Computed values

Q: What does HSE06 give for a neutral scandium vacancy (V(Sc)) (site 2 of 2) in LiSc₂BiO₆ in R3 (40-atom cell, μi = μi(pure element))?
A: The energy of formation is 13.33 eV.